Computed values

Cs3K3MgF8 (space group R-3m) | r2SCAN + SOC | spin splitting of the valence band: 0.00 meV | spin-splitting parameter α of the valence band: 0.00 eV Å | spin-splitting energy ΔE (CB): 0.00 meV | spin-splitting coefficient α$_{CB}$: 0.00 eV Å
Tl$_2$BaThS$_4$ (space group #10) | r2SCAN + SOC | spin splitting of the valence band: 0.00 meV | spin-splitting parameter α of the valence band: 0.00 eV Å | spin-splitting energy ΔE (CB): 0.00 meV | spin-splitting coefficient α$_{CB}$: 0.00 eV Å
Li$_2$BeGeS$_4$ (space group #82) | r2SCAN + SOC | spin splitting of the valence band: 0.00 meV | spin-splitting parameter α of the valence band: 0.06 eV Å | spin-splitting energy ΔE (CB): 0.00 meV
CsClF$_2$ (space group #58) | r2SCAN + SOC | spin splitting of the valence band: 0.00 meV | spin-splitting parameter α of the valence band: 0.00 eV Å | spin-splitting energy ΔE (CB): 0.00 meV | spin-splitting coefficient α$_{CB}$: 0.00 eV Å
TiSeO$_3$F$_2$ (space group #14) | r2SCAN + SOC | spin splitting of the valence band: 0.00 meV | spin-splitting parameter α of the valence band: 0.00 eV Å | spin-splitting energy ΔE (CB): 0.00 meV | spin-splitting coefficient α$_{CB}$: 0.00 eV Å
Cs$_2$LiCdBr$_5$ (space group #36) | r2SCAN + SOC | spin splitting of the valence band: 0.00 meV | spin-splitting parameter α of the valence band: 0.05 eV Å | spin-splitting energy ΔE (CB): 0.00 meV
Ba$_6$Hf$_5$S$_{16}$ (space group #139) | r2SCAN + SOC | spin splitting of the valence band: 0.00 meV | spin-splitting parameter α of the valence band: 0.00 eV Å | spin-splitting energy ΔE (CB): 0.00 meV | spin-splitting coefficient α$_{CB}$: 0.00 eV Å
Ba$_2$SiO$_4$ (space group #11) | r2SCAN + SOC | spin splitting of the valence band: 0.00 meV | spin-splitting parameter α of the valence band: 0.00 eV Å | spin-splitting energy ΔE (CB): 0.00 meV | spin-splitting coefficient α$_{CB}$: 0.00 eV Å
C$_6$H$_8$Cu$_2$I$_2$N$_2$ (space group #2) | r2SCAN + SOC | spin splitting of the valence band: 0.00 meV | spin-splitting parameter α of the valence band: 0.00 eV Å | spin-splitting energy ΔE (CB): 0.00 meV | spin-splitting coefficient α$_{CB}$: 0.00 eV Å
NaLi$_2$CuH$_4$ (space group #121) | r2SCAN + SOC | spin splitting of the valence band: 0.00 meV | spin-splitting energy ΔE (CB): 0.00 meV
MoBr$_6$ (space group #148) | r2SCAN + SOC | spin splitting of the valence band: 0.00 meV | spin-splitting parameter α of the valence band: 0.00 eV Å | spin-splitting energy ΔE (CB): 0.00 meV | spin-splitting coefficient α$_{CB}$: 0.00 eV Å
Rb$_2$Pt(SeO$_3$)$_2$ (space group #12) | r2SCAN + SOC | spin splitting of the valence band: 0.00 meV | spin-splitting parameter α of the valence band: 0.00 eV Å | spin-splitting energy ΔE (CB): 0.00 meV | spin-splitting coefficient α$_{CB}$: 0.00 eV Å